Calculated properties

r2SCAN+rVV10 on rescaled r2SCAN geometries gives one O atom captured by the Nb monovacancy in niobium carbide NbC (Fm-3m, No. 225) (remark: not checked against measurements) a log10 of the vacancies per host atom needed to trap half of the O (100 °C) of -51.7, a log10 of the vacancies per host atom needed to trap half of the O (400 °C) of -28.7 and a log10 of the vacancies per host atom needed to trap half of the O (800 °C) of -18.0. r2SCAN gives the C interstitial (C_{i}) in niobium nitride Nb2N (P-31m, No. 162) (another low-energy site, C takes the site of one N and kicks it out, C with 6 Nb neighbors and 0.03 Å from the nearest ideal N site, host N off-lattice) a vibrational energy ħω of C in the fixed host (lowest of three modes) of 77 meV, a vibrational energy ħω of C in the fixed host (middle of three modes) of 79 meV and a vibrational energy ħω of C in the fixed host (highest of three modes) of 80 meV. HSE06 on r2SCAN geometries predicts that an O atom (bonded to 1 Ga and 2 Zn at 1.80 to 2.00 Å) in amorphous multicomponent oxide with In, Ga and Zn cations in a mole ratio of 1:3:6 (quenched sample no. 6, free of defects) (remark: such values missed their lab check; a learned potential made the glass) has a quadrupole coupling C_Q of ¹⁷O of 4.34 MHz. r2SCAN+rVV10 gives HBr adsorbed on Si(111), with one OH on each top Si atom (coverage 0.87 per nm², intact) (remark: an idealized termination; at best metastable, as a reacted form is lower in r2SCAN+rVV10) a net Bader charge on the adsorbate of 0.02 e and a vacuum level shift on adsorption of -0.20 eV. RPBE on r2SCAN geometries predicts that V on Ru's site in amorphous Ru46W28N26 (mean over sites) (remark: not checked against measurements; a learned potential made the glass; only 2 sites gave a value) has a substitution energy (against bulk V and bulk Ru) of -1.29 eV. HSE06+D3(BJ)//r2SCAN+rVV10 gives a 4-atom Pd cluster on β-Si3N4(10-10) with 4.5 NH2 and 4.5 NH per nm² (unreacted with the surface) (remark: the same calculation in r2SCAN+rVV10 missed its lab check; the flat form isn't level) an energy of the heaped or upright form less the flat-lying form of -0.25 eV. r2SCAN-D4//ωB97X-D3(BJ) predicts that the reactant complex of the gas-phase abstraction Ni(tmeda)Cl2 + F → Ni(CH3N(CH2)CH2CH2N(CH3)CH3)Cl2 + HF (doublet; tmeda: tetramethylethylenediamine) (remark: not checked against measurements; spin-contaminated) has an enthalpy at 298 K relative to the separated reactants of -257.2 kJ/mol. r2SCAN on HSE06 geometries predicts that the C–Ge complex (C_{O}–Ge_{Al}) in α-Al2O3 (R-3c, No. 167) (charge 0, spin 1/2, about C1 symmetry, nucleus: Al with 5 O at 1.86 to 2.05 Å and 1 C at 2.03 Å, 2.03 Å from the atom with the most spin) (remark: the isotropic part lacks core polarization) has an isotropic ²⁷Al hyperfine coupling a of 65.8 MHz and an axial ²⁷Al hyperfine coupling b (A∥ = a + 2b) of 7.72 MHz. PBEsol on r2SCAN geometries predicts that substitutional hafnium on an nickel site in a-Ni60Nb40 (avg. over sites) (remark: not checked against measurements; a learned potential made the glass; only 2 sites gave a value) has a substitution energy (against bulk Hf and bulk Ni) of 0.96 eV. HSE06 ΔSCF on r2SCAN geometries gives the nearest metal to an H on metal at an O vacancy holding one H (charge +1) in amorphous Ga-Zn oxide (Ga:Zn = 2:1) (remark: not checked against measurements; a learned potential made the glass; without the cell's charged background, about 0.2 eV higher per unit of positive charge; some sites include a lasting rearrangement of the glass) a core-level Ga 2p binding-energy shift (relative to its element's mean in the defect-free film, mean over 23 sites where that is Ga) of 0.05 eV, a core-level Ga 2p binding-energy shift (relative to its element's mean in the defect-free film, lowest of 23 sites where that is Ga) of -1.06 eV, a core-level Ga 2p binding-energy shift (relative to its element's mean in the defect-free film, highest of 23 sites where that is Ga) of 0.67 eV, a core-level Ga 2p binding-energy shift (relative to its element's mean in the defect-free film, mean over the 18 sites where it's bonded to 3 O and 1 H) of 0.13 eV and a core-level Ga 2p binding-energy shift (relative to its element's mean in the defect-free film, mean over the 5 sites where it's bonded to 4 O and 1 H) of -0.22 eV. HSE06 gives B substituting for Al (B_{Al}) in gallium aluminum phosphide Ga3AlP4 (P-43m, No. 215) (alloy with ordered site occupancies) an only stable charge of 0.00 e. PBEsol on r2SCAN+rVV10 geometries gives perovskite-phase SrTiO3 with Bi occupying 1 of the Sr sites and Sc occupying 1 of the Ti sites in 8 formula units (one quasi-random cell, stress-free, space group R3, pseudocubic axes a ≤ b ≤ c) (remark: this method missed its lab check) an optical permittivity along a of 5.84, an optical permittivity along b of 5.84 and an optical permittivity along c of 5.84.